[r2SCAN+U] Ba3PuNb2O9 (space group P-3m1): magnitude of the Pu spin magnetic moment with spin-orbit coupling = 4.08 μ_B